Computed values

AlAs, substitutional bismuth on the arsenic site, substituted fraction x = 1/27 by rev-vdW-DF2 => substitution energy 1.60 eV
wurtzite GaAs in P63mc, Ca substituting for Ga, 1 in 18 by PBEsol (remark: doubtful) => cell spin magnetic moment 0.179 Bohr magnetons, highest spin magnetic moment among all atomic sites 0.015 Bohr magnetons
SrNi2Si2N in I4/mmm, tetragonal by PBEsol+DMFT => largest long-lived d-shell local moment in the paramagnetic state 0.047 Bohr magnetons, largest unscreened (instantaneous) d-shell local moment 0.974 Bohr magnetons
WMo3S3Te5 in Pm, monoclinic, neutral sulfur-on-tellurium antisite (site 2 of 5), 24-atom cell, μi = μi(pure element) by SCAN+rVV10 (remark: doubtful: it includes the strain energy of another functional's geometry) => defect formation energy -0.91 eV